Computed values

Q: What does HSE06-D3(BJ)//r2SCAN+rVV10 with a CCSD(T) cluster correction give for the reaction O-H* + SiMeCl3 → O-SiMeCl2* + HCl (first ligand exchange) on hydroxylated α-cristobalite SiO2(101) (single silanols, 4.9 OH/nm²) (1.63 nm² surface cell) (remark: not checked against measurements)?
A: The E_ads before reaction (negative = bound) is -0.57 eV, the reaction energy from separated reactants to separated products is -0.62 eV, the energy change on going from infinitely separated reactants to surface-bound products, before any desorb is -1.08 eV and the desorption energy of the gas-phase product is 0.46 eV.

Task: estimate the a collision-limit estimate on r2SCAN-D4//PBE0-D3(BJ) result for the gas-phase reaction GaMe2(OAc) → GaMe2 + OAc (remark: not checked against measurements).
Answer: upper bound on log10(k∞/s⁻¹) at 200 °C -30.4, upper bound on log10(k∞/s⁻¹) at 300 °C -21.7 and upper bound on log10(k∞/s⁻¹) at 400 °C -15.6

Task: estimate the unimolecular rate theory on ωB97M(2)//PBE0-D3(BJ) result for gaseous CF2O (10 Pa in 100 Pa of N2) (remark: the same calculation in ωB97M-V missed its lab check on main-group rates).
Answer: lg(k_upper / s⁻¹) at 100 °C, one-step unimolecular decomposition, sum over channels -57.2, lg(k_upper / s⁻¹) at 200 °C, one-step unimolecular decomposition, sum over channels -42.5, lg(k_upper / s⁻¹) at 300 °C, one-step unimolecular decomposition, sum over channels -33.0 and lg(k_upper / s⁻¹) at 400 °C, one-step unimolecular decomposition, sum over channels -26.3

Q: What does HSE give for a vacancy on the O sublattice paired with Al on the Sn site in rutile tin(IV) oxide in P42/mnm (charge +2, spin 1/2, about Cs symmetry, nucleus: Sn with 6 O at 2.04 to 2.08 Å, 4.63 Å from the atom with the most spin) (remark: the isotropic part lacks core polarization)?
A: The A(¹¹⁹Sn) principal value (smallest in magnitude) is 12.9 MHz, the ¹¹⁹Sn hyperfine A-tensor eigenvalue with the second-largest absolute value is 12.9 MHz and the largest-magnitude principal value of the ¹¹⁹Sn hyperfine tensor is 13.8 MHz.

Task: estimate the DD-r2SCAN result for Ni on the Ge site in rutile germanium(IV) oxide (most stable configuration of each charge state) (remark: the supercell may bias an open shell's anisotropy; not checked against measurements).
Answer: minimum principal component of the elastic dipole tensor, charge state -1, Fermi level at the valence band maximum (positive for expansion) -0.2 eV, elastic dipole tensor, middle principal component, q = -1, EF at VBM, positive if the defect expands the lattice 0.1 eV and highest elastic dipole principal value for the defect with charge -1, Fermi level at the top of the valence band (expansion positive) 9.7 eV

Q: What does rev-vdW-DF2//r2SCAN+rVV10 give for dicarbonyl(methylcyclopentadienyl)(nitrosyl)molybdenum adsorbed on bare platinum(111) (1.07 nm² surface unit cell) (remark: this method missed its lab check on desorption; its electronic state is in doubt)?
A: The E_ads of the molecule (negative = bound) is -2.71 eV.

Task: estimate the rev-vdW-DF2 result for deposition of solid Mo from gaseous MoI4 and HCHO by MoI4 + 2 HCHO → Mo + 2 CO + 4 HI, with all other species gaseous (remark: this method missed its lab check, putting depositions too far uphill).
Answer: E_elec(products) − E_elec(reactants) 1.77 eV, ΔG at 200 °C with each gas at 1 bar -0.50 eV, ΔG at 300 °C with each gas at 1 bar -0.88 eV and ΔG at 400 °C with each gas at 1 bar -1.26 eV

Task: estimate the PBE0-D3(BJ)//ωB97X-D3(BJ) result for gaseous Zr(OiPr)4 (name: tetraisopropoxozirconium) (remark: not checked against measurements).
Answer: vertical ionisation energy (VIE) 8.69 eV and IE_ad 8.41 eV

Task: estimate the DD-PBE0 on HSE06 geometries result for a C interstitial in AlN (aluminium nitride) (charge +3, spin 1/2, about C3v symmetry, nucleus: Al with 4 N at 1.86 to 2.01 Å, 2.45 Å from the atom with the most spin, mean of 3 alike) (remark: this charge is never the stable one; a lower, rearranged state exists; the isotropic part lacks core polarization).
Answer: ²⁷Al isotropic hyperfine coupling constant 21.7 MHz and axial hyperfine coupling constant b of ²⁷Al with A∥ = a + 2b -0.71 MHz

Q: What does PBEsol ΔSCF on r2SCAN+rVV10 geometries give for an O atom (in C5H7O2; bonded to C, and to 2 Zr of the surface) of reacted acetylacetone (enol) (split into C5H7O2 (on Zr) and H (on O)) on hydroxylated monoclinic ZrO2 (-111) facet with 4.5 μ-OH groups per nm² (coverage 0.75 × 10¹⁴ cm⁻²) (remark: its lab check passed, but had no case like this; other products may be lower)?
A: The binding energy Eb of the oxygen 1s level with respect to the vacuum level of the surface without adsorbates (calibrated to one measured line) is 536.52 eV and the O 1s binding energy shift relative to the substrate peak is 1.69 eV.

Task: estimate the harmonic transition-state theory on optB88-vdW//rev-vdW-DF2 result for the reaction Ti(CH3CH(CH3)O)4(NH3)* → Ti(CH3CH(CH3)O)4(NH2)* + H* on N/Ti-terminated TiN(100) (remark: the same calculation in rev-vdW-DF2 missed its lab check on barriers; the barrier may be too low, as DFT didn't follow the whole path).
Answer: log₁₀ of the forward rate constant kf (s⁻¹) at 200 °C -10.1, log₁₀ of the forward rate constant kf (s⁻¹) at 300 °C -6.0, log₁₀ of the forward rate constant kf (s⁻¹) at 400 °C -3.1 and log10 of the site-normalized backward rate constant in s⁻¹ at unit coverages, 300 °C -8.1

Task: estimate the scalar-relativistic MP2 result for an isolated pair of neutral Ar and La atoms (lowest electronic state found, head-on collision, by centre-of-mass energy) (remark: not checked against measurements; less sure, as one determinant describes the pair poorly).
Answer: distance of closest approach at 3 eV 2.198 angstrom

Q: What does r²SCAN give for layered hexagonal (held flat) Al0.75Sc0.25N with In on 2.08% of the cation sites (stress-free, one quasi-random Al35Sc12InN48 cell) (remark: not checked against measurements)?
A: The a-axis lattice parameter is 3.407 angstrom and the unit-cell dimension along the c axis is 4.274 angstrom.

Q: What does RPBE-D3//r2SCAN+rVV10 give for TiCl4 adsorption on GaN(0001) with F coverage of three quarters relative to the top Ga atoms (adsorbed as the whole molecule, 0.95 per square nanometre) (remark: not checked against measurements; partly dissociated, with a bond stretched by over 18%; the slab has an unscreened polarization field; a bond of the surface opens)?
A: The adsorption energy (negative if bound) is -1.99 eV.

Q: What does r2SCAN+rVV10 give for the reaction Al-O + NH3 → Al-NH2 + H-O of one molecule with one Al-O bond in amorphous Al2O3 (at one 1.82 Å bond picked as typical, with the attacked Al bonded to 5 O, and the leaving O to 3 Al at angles of 118° and 132° to the bond) (remark: not checked against measurements; a learned potential made the glass; other bonds change too; the search is unsure in glasses with a metal)?
A: The energy of the pre-reaction complex relative to the gas-phase molecule and the bare glass is 1.73 eV.

Q: What does r2SCAN+rVV10 give for a single Au adatom at a close-packed step of Cu(100) (remark: this method missed its lab check on metal adatoms)?
A: The adsorption energy at the base of the step, with respect to an isolated atom (negative means binding) is -4.151 eV.